Calculated properties

Within DFT-r2SCAN, Ho3Cu4Ge4 (Immm) is found to have a heat of formation of -0.70 eV/atom.
Within r2SCAN+rVV10, HoNi5B2 (Immm, #71) is found to have a heat of formation of -0.46 eV/atom.